DFT results

Formula	Symmetry	Functional	Result	experimental value
orthorhombic Y3AlSe6	No. 36	DFT-r2SCAN	density 4.88 g cm⁻³; decomposition energy ΔEd (compound minus competing phases) 12 meV/atom; cohesive energy of the solid 5.00 eV/atom	-
TbZrPt6	P4/mmm	DFT-r2SCAN	density 17.63 g cm⁻³; decomposition energy ΔEd (compound minus competing phases) -4 meV/atom; N(EF) 0.39 per eV per atom	-
monoclinic N2S3O	No. 9	r2SCAN+rVV10	density 2.14 g cm⁻³; decomposition energy ΔEd (compound minus competing phases) 386 meV/atom; cohesive energy of the solid 3.51 eV/atom	-
tetragonal BaNi2As2	No. 139	r2SCAN+rVV10	density 6.80 g cm⁻³; decomposition energy ΔEd (compound minus competing phases) -8 meV/atom; cohesive energy of the solid 4.39 eV/atom; N(EF) 0.69 per eV per atom	-
Li2SrNb2O7	Cmcm	DFT-r2SCAN	density 4.71 g cm⁻³; decomposition energy ΔEd (compound minus competing phases) 6 meV/atom; cohesive energy of the solid 6.06 eV/atom	-
orthorhombic Mg3Rh4B2	No. 65	DFT-r2SCAN	density 7.33 g cm⁻³; decomposition energy ΔEd (compound minus competing phases) 187 meV/atom; cohesive energy of the solid 4.76 eV/atom; N(EF) 0.38 per eV per atom	-
orthorhombic silicon diarsenide	No. 55	r2SCAN+D4	density 4.20 g cm⁻³; decomposition energy ΔEd (compound minus competing phases) -30 meV/atom	density = 4.3 g/cm³
hexagonal Fe3Al2Ge	No. 194	DFT-r2SCAN	density 6.22 g cm⁻³; decomposition energy ΔEd (compound minus competing phases) 52 meV/atom; cohesive energy of the solid 4.32 eV/atom; N(EF) 0.33 per eV per atom	-
cubic Pa3Si	No. 221	DFT-r2SCAN	density 13.67 g cm⁻³; decomposition energy ΔEd (compound minus competing phases) 7 meV/atom; cohesive energy of the solid 6.27 eV/atom; N(EF) 1.86 per eV per atom	-
tetragonal zircon BiVO4	I41/amd	r2SCAN+rVV10	density 6.33 g cm⁻³; decomposition energy ΔEd (compound minus competing phases) 18 meV/atom; cohesive energy of the solid 5.30 eV/atom	density = 6.25 g/cm³ (dreyerite, X-ray)
orthorhombic GdMo2SiC	No. 63	DFT-r2SCAN	density 7.92 g cm⁻³; decomposition energy ΔEd (compound minus competing phases) 18 meV/atom; cohesive energy of the solid 5.97 eV/atom; N(EF) 0.44 per eV per atom	-
triclinic K4TeO4	No. 2	DFT-r2SCAN	density 3.18 g cm⁻³; decomposition energy ΔEd (compound minus competing phases) 23 meV/atom; cohesive energy of the solid 3.41 eV/atom	-
triclinic Na2W2O7 (disodium ditungstate)	No. 2	r2SCAN+rVV10	density 6.07 g cm⁻³; decomposition energy ΔEd (compound minus competing phases) 5 meV/atom; cohesive energy of the solid 5.88 eV/atom	-
TlAlF4	P4/mmm	r2SCAN+rVV10	density 6.19 g cm⁻³; decomposition energy ΔEd (compound minus competing phases) 10 meV/atom; cohesive energy of the solid 4.88 eV/atom	density = 6.09 g/cm³ (tetragonal)
monoclinic Be2Ge2AsP3	No. 5	r2SCAN+rVV10	density 3.83 g cm⁻³; decomposition energy ΔEd (compound minus competing phases) 3 meV/atom; cohesive energy of the solid 4.02 eV/atom	-
cubic spinel zinc orthogermanate	No. 227	DFT-r2SCAN	density 6.15 g cm⁻³; decomposition energy ΔEd (compound minus competing phases) 44 meV/atom; cohesive energy of the solid 4.31 eV/atom	Zn2GeO4 (hexagonal, R-3): density = 4.82 g/cm³